Computed values

Compound & Space group & System & Functional & Remark & Result \\
\hline
β-Si3N4(0001) with 6.0 OH and 6.0 NH per nm² & - & reaction Ru(cymene)(chd) → Ru(cymene)* + chd (Ru(cymene)(chd) = (1,3-cyclohexadiene)(p-cymene)ruthenium), 1.50 nm² cell, gas at 10 Pa & transition-state theory on rev-vdW-DF2//r2SCAN+rVV10 & this method missed its lab check on sticking probabilities; a lower path may exist; from a constrained structure, not a true saddle; the slab has a lower form; with estimated vibrations & log10(net TOF / s⁻¹) at 150 °C, without competing reactions -33.6; log10(net TOF / s⁻¹) at 250 °C, without competing reactions -27.5; log10(net TOF / s⁻¹) at 350 °C, without competing reactions -23.3; log10(net TOF / s⁻¹) at 450 °C, without competing reactions -20.3 \\
cyclo-C(C)CHCHCHCH adsorption structure on Mo(110) & - & - & rev-vdW-DF2 & this method missed its lab check & energy of formation from CH$_{4}$(g) and H$_{2}$(g) 4.91 eV \\
amorphous SiO2 with 2.1 OSiMe3 and 2.1 OH per nm² & - & etch step (*O)3Si(OH) + HCl(g) → (*O)2SiCl(OH) + *OH (HCl breaking the Si-O back bond), at the Si that starts bonded to O at 1.61, O at 1.61, O at 1.62 and O at 1.65 Å, whose 1.65 Å bond breaks, 1.45 nm² cell & r2SCAN+rVV10 & one patch of a glass that a learned potential made; one site of one small amorphous model; the reference surface relaxed to a lower form & shift in the cell's outward dipole moment in the adsorbed-product state, referenced to the surface before the step 0.09 e Å \\
underdense amorphous InGaZnO$_{4}$ of density 5.53 g/cm³ & - & H atom (neighbours Zn at 1.69 Å (which has 4 O), In at 2.43 Å (4 O); nearest O at 2.27 and 2.60 Å) with the most spin in its sphere at interstitial H (charge 0; as H on metal; nearest metals Zn at 1.7 Å, In at 2.4 Å, Zn at 2.7 Å, Zn at 3.0 Å and Zn at 3.8 Å) & HSE06 on r2SCAN geometries & a learned potential made the glass; the structure isn't a minimum in HSE06; this form is never the stable one in HSE06 & ¹H isotropic hyperfine coupling constant 928 MHz; principal value of A(¹H) with the smallest magnitude 925 MHz; ¹H HFCC (intermediate-magnitude principal component) 929 MHz; ¹H HFCC (largest-magnitude principal component) 931 MHz \\
lanthanum-doped wurtzite Al$_{0.75}$Sc$_{0.25}$N (2.08% of cation sites) & - & fully relaxed Al$_{35}$Sc$_{12}$LaN$_{48}$ supercell, one special quasi-random structure & r2SCAN & the same calculation in HSE06 missed its lab check & computed VBM–CBM gap (counting any defect levels) 3.66 eV \\
the reaction AlH(CH3)Cl* → AlH(CH3)* + Cl* on Al/Sc-terminated Al3Sc(111) & - & - & r2SCAN+rVV10//rev-vdW-DF2 & this method puts whole depositions too far uphill & reaction energy with each species adsorbed separately -0.28 eV \\
O-site N in amorphous In-Zn mixed oxide ([In]:[Zn] = 1:5) & - & O site, d(O–Zn) = 1.96, 1.98, 2.00 Å and d(O–In) = 2.23 Å in the defect-free cell & HSE06 (relaxed in HSE06) & a learned potential made the glass; not checked against measurements, and a related check on crystals missed; one site in one model & effective correlation energy U 0.34 eV \\
beryllium-doped wurtzite ZnO (25% of cation sites) & - & fully relaxed Zn$_{36}$Be$_{12}$O$_{48}$ supercell, one special quasi-random structure & PBEsol & not checked against measurements & κ$_{⊥}$ (static, perpendicular to c, fixed strain) 9.24; static dielectric tensor component ε$_{33}$ at fixed strain 10.41 \\
clean Rh(111) surface & - & reacted H2S (split into S (on Rh) and 2 × H (on Rh)), surface concentration Γ = 1.01 nm⁻² & r2SCAN on r2SCAN+rVV10 geometries & other products may be lower & work function after adsorption 5.20 eV \\
antiparallel bilayer SnSe$_{2}$ sliding from AbC AcB to AbC BaC stacking & - & anion sites in capitals, lowest plane first, at a biaxial strain of +4% & LDA & not checked against measurements & monolayer 2D elastic constant C11 47.8 N/m; monolayer 2D elastic constant C12 9.5 N/m \\
amorphous HfO2 with 6.7 OH per nm² & - & bis(cyclopentadienyl)dimethylhafnium adsorbed, 1.19 nm² cell & transition-state theory on r2SCAN+rVV10 & not checked against measurements; one patch of a glass that a learned potential made & Arrhenius activation energy of molecular desorption at 250 °C 1.10 eV; log10 of the prefactor of molecular desorption in s⁻¹ at 250 °C 17.8; log10 of the first-order rate constant for molecular desorption in s⁻¹ at 150 °C 4.6; log10 of the first-order rate constant for molecular desorption in s⁻¹ at 250 °C 7.1; log10 of the first-order rate constant for molecular desorption in s⁻¹ at 350 °C 8.8; log10 of the first-order rate constant for molecular desorption in s⁻¹ at 450 °C 10.0 \\
amorphous In-Zn oxide (In:Zn = 5:1) & - & O atom (bonded to 3 In at 2.02 to 2.18 Å), defect-free, quenched sample 1 & r2SCAN & such values missed their lab check; a learned potential made the glass & ¹⁷O NMR quadrupolar coupling parameter C_Q 4.68 MHz; η (EFG) 0.73 \\
alpha-Al2O3 & R-3c & Zn migration by the interstitial mechanism, path: the lowest for long-range travel, charge +2 & HSE06 & not checked against measurements & diffusion barrier 2.23 eV \\
bare Cu(111) & - & ordered monolayer of the alcohol C8H18O (R-OH → RO* + ½ H2, R = octyl) & r2SCAN+rVV10 on rev-vdW-DF2 geometries & not checked against measurements; a small difference, which magnifies errors & incremental reaction energy per added molecule (3.64 → 4.55 nm⁻², negative if exothermic) -0.7 eV; incremental reaction energy per added molecule (4.55 → 5.21 nm⁻², negative if exothermic) -0.6 eV \\
HfO$_{2}$/SiO$_{2}$/Si(110) & - & O atom (bonded to 1 Si at 1.61 Å and 1 Hf at 1.96 Å with an angle of 133°; 0.8 Å into the amorphous SiO2 from the SiO2/HfO2 interface nearest the channel's lower face) in a stack & PBEsol ΔSCF on HSE06 geometries & atoms' shifts narrowly missed their lab check; one small model of the interface & shift in oxygen 1s binding energy from the average for atoms inside the amorphous SiO$_{2}$ layer atop the channel -1.17 eV; initial-state contribution to the O 1s core-level shift relative to the mean line position inside the amorphous SiO$_{2}$ on the upper face of the channel -0.72 eV; core-hole screening component of the oxygen 1s XPS shift from the mean peak position inside the amorphous SiO$_{2}$ covering the channel's top face -0.45 eV \\
3C-SiC:Ga (F-43m, [Ga] = 3.0×10²¹ cm⁻³, 6.25% of C sites) & - & periodic charge-neutral doping, pristine r2SCAN lattice constants, SOC not included & LAK on r2SCAN geometries & not checked against measurements; its carriers are neither clearly free nor bound; the valence band edge is ill-defined & computed mean energy of the second-lowest minority-spin impurity band in the gap (above the valence band edge) 1.16 eV; computed bottom of the second-lowest minority-spin impurity band in the gap (above the valence band edge) 0.80 eV; computed top of the second-lowest minority-spin impurity band in the gap (above the valence band edge) 1.53 eV; filling of the second-lowest minority-spin impurity band in the gap 63 %; share on Ga of the second-lowest minority-spin impurity band in the gap 30 %; percentage of the second-lowest-energy minority-spin dopant-induced gap band residing on atoms next to gallium 26 % \\
aqueous cleavage of the Si-O bond of Si(CH3)3-OSi(CH3)2(OSi(CH3)3) by OH⁻ & - & associative pathway, 3 additional explicit waters, etchant concentration 1 mol/L & ωB97M-V/SMD//B3LYP-D4 & this method missed its lab check & gas-phase electronic component of the free-energy barrier at 25 °C -59.2 kJ mol⁻¹; solvation part of ΔG$_{act}$ (continuum model, T = 25 °C) 68.8 kJ mol⁻¹; zero-point correction to the Gibbs free energy barrier at 25 °C 15.0 kJ mol⁻¹; thermal enthalpy term in the activation free energy at 25 °C -3.0 kJ mol⁻¹; -TΔS term in the Gibbs free energy barrier at 25 °C 62.0 kJ mol⁻¹ \\
diamond-cubic Ge & Fd-3m & C on Ge's site, neutral & r2SCAN & - & separation between the carbon atom and each of its 4 nearest germanium atoms 2.11 angstrom; force constant k of the C–Ge stretch (4 nearest Ge atoms) 4.8 eV/Å² \\
clean β2(2×4)-reconstructed GaAs(001) & - & reaction H2(g) → H* + H* (dissociative adsorption) at the two atoms of one dimer (bare As and bare As), top dimer, 2.55 nm² surface cell & rev-vdW-DF2//r2SCAN+rVV10 & r2SCAN+rVV10 missed its lab check on barriers & surface reaction barrier from the adsorbed reactant, E$_{act}$ 2.44 eV; TS energy vs. separated reactants 2.38 eV; barrier for the reverse reaction 1.35 eV; ΔE‡_overall, largest rise from any state to a subsequent one 2.44 eV \\
cubic CoAl & #221 & freestanding 0.4-nm-thick (110)-oriented thin film, 2-layer slab at 300 K, current in the [001] direction & PBEsol & not checked against measurements; functionals differ widely on its moments & ballistic conductance per unit width 8.30 G₀/nm; ballistic conductance per unit area 1.61 ×10¹⁵ S/m²; per-area ballistic conductance ratio (G/A)/(G/A)_bulk 3.31; electrical conductivity normalized to the bulk value for the same constant relaxation time 2.79; majority-spin ballistic conductance fraction G$_{maj}$/(G$_{maj}$ + G$_{min}$) 45 % \\
clean NiSi(010) slab (Miller indices referred to the Pnma cell with b shortest) & - & F atom (bonded to W, and to Si of the surface; F-W 2.13 Å, F-surface Si 1.83 Å) of intact adsorbed WF6, surface concentration Γ = 0.89 nm⁻² & r2SCAN ΔSCF on r2SCAN+rVV10 geometries & not checked against measurements; the thin slab distorts; the surface is metastable, as it has a lower form; partly dissociated, with a bond stretched by over 18%; at best metastable, as a reacted form is lower & BE(F 1s) + Φ(adsorbate-free surface) − BE(F 1s, F bonded to W in WF$_{6}$ gas) -3.62 eV; F 1s BE shift, initial-state part (adsorbate-free surface WF added, reference: F bonded to W in gas-phase WF$_{6}$) -0.67 eV; electronic relaxation part of the work-function-corrected fluorine 1s XPS shift vs. F attached to W in WF$_{6}$ vapour (Φ of the adsorbate-free surface added) -2.95 eV \\
a Si dangling bond (backed by three O) near the interface of SiO2 on Si(001) (model 4) & - & 3.8 Å into the amorphous SiO2 from interface 1 & HSE06 & one site in one model & net spin magnetic moment in charge state +1 0.00 μ_B; length of the shortest bond formed by the Si atom, with O, charge state +1 1.589 angstrom; IAO partial charge on Si (charge state +1) 1.85 e \\
4H-SiC (space group P6₃mc) in which Sb replaces 2.78% of the C atoms (1.3×10²¹ cm⁻³) & - & neutral dopant in a periodic supercell, hexagonal site with 4 Si neighbors, undoped r2SCAN lattice parameters, 3m site symmetry, without SOC & TASK on r2SCAN geometries & the same calculation in HSE06 missed its lab check; another form is close in energy, and other methods may prefer it & electron optical mass (pristine host, rigid-band model, same carrier concentration) 0.428 mₑ; unscreened plasma frequency ħω_p (rigid-band model of the undoped host, same electron density) 2.08 eV \\
hcp Ru asymmetric 22° GB (10 $\bar{9}$ $\bar{1}$ 7)/(5 $\bar{1}$1 6 7) with interstitial C & - & number 9 of 101 candidate sites, most stable first, ranked by a machine-learned force field, solute areal density 0.84 nm⁻² & r2SCAN & it moved off that site as it relaxed & shortest C–Ru interatomic distance 1.98 angstrom; Bader-analysis charge state of the carbon solute (negative = electrons gained) -0.79 e; C solute Voronoi volume 9.8 Å^3 \\
Cu interstitial in hydrogenated amorphous silicon nitride (a-SiN:H, 20 at.% H) & - & q = +2, E$_{F}$ = E$_{g}$/2 above the VBM, average of the lowest-energy sites of all cells & r2SCAN & not checked against measurements; the glass is a bond-switching model; the glass settled further in some cells; the guest binds to a flaw of the glass in some cells & E$_{sol}$ vs. bulk Cu 3.78 eV; E$_{sol}$ (ref. free Cu atom) -0.12 eV \\
wurtzite BeO & - & substitutional C impurity at the O site (C$_{\mathrm{O}}$) & r2SCAN with HSE06 band edges & such peaks were too low in GaN & emission peak energy for radiative hole capture in charge state -2 3.80 eV \\
tetragonal WBe$_{12}$ & #139 & geometry optimized at the r²SCAN level & HSE06 & - & ⟨v$_{F}$⟩ 8.99 ×10⁵ m/s \\
a-InGaZnO (In:Ga:Zn = 5:1:6) & - & O atom (neighbours Ga at 1.91 Å (which has 3 O), Zn at 1.96 Å (4 O), Zn at 2.02 Å (4 O), Zn at 2.05 Å (4 O); 2.48 Å from the defect) at an O vacancy (charge 0; the missing O was bonded to 1 In, 1 Ga and 2 Zn; nearest metals Ga at 1.5 Å, In at 2.0 Å, Zn at 2.1 Å, Zn at 2.8 Å and Zn at 2.9 Å), broadening of 1 eV, energy axis shifted so the ZnO peak matches experiment & r2SCAN with half a core hole & such values missed their lab check; a learned potential made the glass & O K-edge onset energy (σ = 0.25 Mb) 532.40 eV; center of mass of the O K-edge XAS spectrum between 528 and 548 eV 538.78 eV; energy of the 1st of 2 peaks in the oxygen K-edge X-ray absorption spectrum 536.3 eV; position of the 2nd of 2 oxygen K-edge absorption peaks 543.7 eV \\
polar orthorhombic HfO$_{2}$ (space group 29) with cation-site Be at 3.12% and compensating O vacancies on 1.56% of the O sublattice & - & (111)-oriented film at +2% biaxial strain, single Hf$_{31}$BeO$_{63}$ special quasirandom structure & r2SCAN+rVV10 & - & average Bader charge per Be atom 1.76 e; average Bader charge per Hf atom 2.73 e; average Bader charge per O atom -1.37 e \\
gaseous 2-C4F6⁺ & - & doublet, cation of: hexafluoro-2-butyne & ωB97X-D3(BJ) & - & smallest carbon-fluorine bond distance 1.310 angstrom; maximum C–F bond length 1.322 angstrom; minimum bond length d$_{min}$(C–C) 1.245 angstrom; largest bonded C–C distance 1.534 angstrom \\
gas-phase dissociative ionization e⁻ + GeMe(NMe2) → Ge(NMe2)⁺ + CH3 + 2 e⁻ & - & - & B2GP-PLYP-D3(BJ)//ωB97X-D3(BJ) & not checked against measurements & 0 K thermochemical threshold energy 9.04 eV \\
monoclinic HfO$_{2}$(001) film with Ti$_{3}$AlC(001) top and bottom electrodes & - & O atom (bonded to 2 Hf at 2.00 to 2.03 Å and 1 Ti at 2.15 Å; 2.9 Å from the defect's centre; 2.1 Å into the monoclinic HfO2(001) from the electrode's outer plane) at interstitial N (0.4 Å outside the electrode's outer plane) in a stack & r2SCAN ΔSCF & atoms' shifts narrowly missed their lab check; one small model of the interface; the stack's own moments are left out; the shift's zero is unsure by a few tenths of an eV & O 1s XPS chemical shift relative to the average binding energy 3–5.5 Å from the metal electrode in defect-free monoclinic HfO$_{2}$(001) -0.86 eV \\